A substitutional tellurium impurity at the antimony site (Te$_{Sb}$) (next to 1 Ga and 3 In) in monoclinic In$_{6}$Ga$_{2}$As$_{5}$Sb$_{3}$ in Pm, monoclinic (1 in 6) was studied in r²SCAN, where its lattice constant a equals 8.750 Å, its unit-cell parameter b equals 4.395 Å, its lattice parameter c equals 12.36 Å, its mean dopant–neighbour distance over the 4 closest atoms equals 2.873 Å and its change in average atomic volume equals 0.958 %. Er substituting for Pb in α-PbO2 in Pbcn (1 in 16) was studied in PBEsol, where its lattice constant a equals 5.086 Å, its unit-cell parameter b equals 5.903 Å, its lattice parameter c equals 5.470 Å, its mean dopant–neighbour distance over the 6 closest atoms equals 2.185 Å and its change in average atomic volume equals -0.230 %. Within PBEsol, a substitutional gadolinium impurity at the scandium site (Gd$_{Sc}$) in thortveitite (Sc$_{2}$Si$_{2}$O$_{7}$) (1 in 8) is found to have a lattice constant a of 6.545 Å, a unit-cell parameter b of 8.523 Å, a lattice parameter c of 4.688 Å, a mean dopant–neighbour distance over the 6 closest atoms of 2.308 Å and a change in average atomic volume of 1.418 %. A thin film exposing the (11$\bar{2}$0) face of BaMoF$_{6}$ (about 11 Å thick (on the ordered crystal's own axes)) was studied in PBEsol, where its lattice constant a equals 4.958 Å, its unit-cell parameter b equals 6.500 Å, its average nearest-neighbour interatomic distance equals 2.043 Å and its out-of-plane distance between the outermost atoms equals 10.19 Å. Be substituting for Mg in MgCdZn2Se4 in Pmm2 (1 in 4) was studied in r²SCAN, where its lattice constant a equals 4.094 Å, its unit-cell parameter b equals 4.097 Å, its lattice parameter c equals 11.64 Å, its mean dopant–neighbour distance over the 4 closest atoms equals 2.287 Å and its change in average atomic volume equals -2.531 %. A substitutional cadmium impurity at the magnesium site (Cd$_{Mg}$) in tetragonal CaMg$_{4}$Sn$_{3}$ in P4/mmm, tetragonal (6.25% Cd) was studied in r²SCAN, where its lattice constant a equals 4.725 Å, its lattice parameter c equals 9.519 Å, its mean dopant–neighbour distance over the 4 closest atoms equals 2.941 Å and its change in average atomic volume equals 0.057 %. A substitutional cadmium impurity at the indium site (Cd$_{In}$) in monoclinic Ti$_{5}$In$_{2}$ in C2/m, monoclinic (1 in 8) was studied in r²SCAN, where its lattice constant a equals 9.796 Å, its unit-cell parameter b equals 3.918 Å, its lattice parameter c equals 6.657 Å, its mean dopant–neighbour distance over the 12 closest atoms equals 2.964 Å and its change in average atomic volume equals -0.231 %. A substitutional iron impurity at the nickel site (Fe$_{Ni}$) (12-fold site) in tetragonal TiNi$_{5}$Si in P4/mmm, tetragonal (1 in 20) was studied in r²SCAN, where its lattice constant a equals 3.597 Å, its lattice parameter c equals 6.325 Å, its mean dopant–neighbour distance over the 12 closest atoms equals 2.529 Å and its change in average atomic volume equals -0.141 %.